formula & theory & remark & d(Nb–F) at the transition state for the bond being cleaved [Å] & net atomic Bader charges summed over the adsorbate in the transition state [e] & ZPE difference between transition state and initial state [eV] \\
\hline
surface reaction NbF(ads) → Nb(ads) + F(ads) on Si-terminated NbSi2(10-12) & rev-vdW-DF2 & the saddle has no imaginary mode on a rigid slab; an earlier saddle may be higher & 2.82 & -0.19 & -0.01 \\